Task: estimate the r2SCAN meta-GGA result for Mg2HfZr (P21/m).
Answer: formation enthalpy 0.04 eV per atom

Q: What does r2SCAN meta-GGA give for Be₂Na₂Si₃O₉ (Pnma)?
A: The formation enthalpy is -2.86 eV per atom.

Q: What does r2SCAN+rVV10 give for RbCsSe₃ (Cmc2₁)?
A: The formation enthalpy is -0.99 eV per atom.

Q: What does r2SCAN meta-GGA give for SrIr2Zn2B (P4/mmm)?
A: The formation enthalpy is -0.51 eV per atom.

Q: What does r2SCAN meta-GGA give for AlPdRuSc (F4̄3m)?
A: The formation enthalpy is -0.85 eV per atom.

Q: What does r2SCAN meta-GGA give for La6IrZn5 (Cmmm)?
A: The formation enthalpy is -0.41 eV per atom.

Task: estimate the r2SCAN meta-GGA result for SnIn₃Cu₄ (Pmm2).
Answer: formation enthalpy 0.03 eV per atom

Q: What does r2SCAN meta-GGA give for IrNa₄O₅ (P1̄)?
A: The formation enthalpy is -1.47 eV per atom.

Q: What does r2SCAN meta-GGA give for Pt₄Ca₅ (C2/m)?
A: The formation enthalpy is -0.91 eV per atom.

Q: What does r2SCAN meta-GGA give for BiLaLiH (P4/nmm)?
A: The formation enthalpy is -0.92 eV per atom.

Q: What does r2SCAN+rVV10 give for GaLiKI₃ (P2₁/m)?
A: The formation enthalpy is -1.08 eV per atom.

Task: estimate the r2SCAN meta-GGA result for V₂TiHfGe₂ (I4mm).
Answer: formation enthalpy -0.65 eV per atom

Q: What does r2SCAN meta-GGA give for MgHfRh2 (P4/mmm)?
A: The formation enthalpy is -0.89 eV per atom.

Q: What does r2SCAN meta-GGA give for AuCu₂Mg₃Y₃ (P6̄2m)?
A: The formation enthalpy is -0.37 eV per atom.

Task: estimate the r2SCAN meta-GGA result for GaCu₄Pd₅ (P4/mmm).
Answer: formation enthalpy -0.27 eV per atom

Q: What does r2SCAN meta-GGA give for In8Sn (I4/mmm)?
A: The formation enthalpy is 0.02 eV per atom.